Calculated properties

crystal  symmetry  case  method  remark  result
ruthenium metal  P63/mmc  Os_Ru at the (10-12) CTB  PBEsol on r2SCAN geometries  not checked against measurements  segregation energy E_seg at the fault-plane site with the smaller atomic volume, negative if segregation is favourable 0.028 eV
gallium(III) arsenide  F-43m  Ge_As at the (110) APB, laterally displaced from the ideal structure, net charge -1 e (e > 0)  PBEsol on rescaled r2SCAN geometries (VASP)  not checked against measurements  ΔE_seg (site adjacent to the fault plane, nearest position, negative = segregation favored) -0.308 eV
aluminum  Fm-3m  silicon replacing aluminum at the intrinsic stacking fault on the (111) plane  PBEsol on rescaled r2SCAN geometries (VASP)  not checked against measurements  ΔE_seg (site adjacent to the fault plane, nearest position, negative = segregation favored) -0.036 eV
SiC  P63mc  Tl on Si's site at the double Shockley stacking fault (6,2) on (0001), 4H polytype, Zhdanov numbers counted towards the Si face, charge -1  PBEsol on rescaled r2SCAN geometries (VASP)  not checked against measurements; uncertain by about 0.01 eV from the potential step across the fault  segregation energy (on the site nearest the fault plane, negative if bound, from the bulk's hexagonal site, from the side of the polar fault on which the guest's energy is lower) 0.199 eV; segregation energy (on the lowest site near the fault, negative if bound, from the bulk's hexagonal site, from the side of the polar fault on which the guest's energy is lower) 0.068 eV
gallium(III) nitride  F-43m  N vacancy at the (111) intrinsic stacking fault, net charge +1 e  HSE06 on r2SCAN geometries  not checked against measurements  dopant segregation energy at the site closest to the fault plane, taken from the side of the polar fault with the lower dopant energy, negative values meaning segregation is favored 0.141 eV; dopant segregation energy at the most favorable site near the fault, taken from the side of the polar fault with the lower dopant energy, negative values meaning segregation is favored 0.000 eV
rhodium metal  Fm-3m  O interstitial at the (111) ISF  DFT-r2SCAN  not checked against measurements  segregation energy at the lowest-energy site in the fault (negative = bound) 0.000 eV; segregation energy at the lowest-energy site near the fault (negative = bound) -0.026 eV
tantalum disilicide  P6222  F_Si at the (0001) stacking fault, 1/6[2-1-10] translation across the fault plane  RPBE on r2SCAN geometries  not checked against measurements; a lower structure may be missing  ΔE_seg (site adjacent to the fault plane, nearest position, negative = segregation favored) -0.392 eV
copper  Fm-3m  F interstitial at an extrinsic (111) SF  RPBE on r2SCAN geometries  not checked against measurements  segregation energy at the lowest-energy site in the fault (negative = bound) -0.113 eV
gold  Fm-3m  tin replacing gold at the intrinsic stacking fault on the (111) plane  PBEsol on rescaled r2SCAN geometries (VASP)  not checked against measurements  ΔE_seg (site adjacent to the fault plane, nearest position, negative = segregation favored) -0.121 eV
Co/Si-terminated CoSi(100) slab with In substituted for one of its top-layer Si atoms  -  -  RPBE on rescaled rev-vdW-DF2 geometries  the same calculation in rev-vdW-DF2 missed its lab check on pure metals  E_segr from a like site at 4.4 Å depth to this site (negative if exothermic) -1.96 eV
indium(III) nitride  P63mc  yttrium on the indium site at the (10-10) inversion domain boundary (IDB*), net charge 0 e  HSE06 on r2SCAN geometries  not checked against measurements  ΔE_seg (site adjacent to the fault plane, nearest position, negative = segregation favored) -0.037 eV
aluminum nitride  P63mc  interstitially incorporated lithium at the (10-10)-plane IDB* between inversion domains, net charge +1 e  DFT-r2SCAN  not checked against measurements  segregation energy at the lowest-energy site in the fault (negative = bound) -0.467 eV
W  Im-3m  Pb on W's site at the coherent twin boundary on (112)  PBEsol on r2SCAN geometries  not checked against measurements  ΔE_seg (site adjacent to the fault plane, nearest position, negative = segregation favored) -0.336 eV; segregation energy at the lowest-energy site near the fault (negative = bound) -0.521 eV
ZnSe  F-43m  interstitial H at the coherent twin boundary on (111), a rotation twin, charge +1  DFT-r2SCAN  not checked against measurements  minimum segregation energy over sites in the planar fault, for the side of the polar fault on which the defect has the lower energy, negative if bound to the fault -0.015 eV; dopant segregation energy at the most favorable site near the fault, taken from the side of the polar fault with the lower dopant energy, negative values meaning segregation is favored -0.033 eV
gallium(III) phosphide  F-43m  Tl_Ga at the (111) CTB, ortho-twin, in the 0 charge state  HSE06 on r2SCAN geometries (VASP)  not checked against measurements  ΔE_seg (site adjacent to the fault plane, nearest position, negative = segregation favored) -0.033 eV
nickel monoaluminide  Pm-3m  Cr_Ni at the (112) APB, 1/2[11-1] translation across the fault plane  PBEsol on r2SCAN geometries  not checked against measurements; this method finds another magnetic state  ΔE_seg (site adjacent to the fault plane, nearest position, negative = segregation favored) -0.408 eV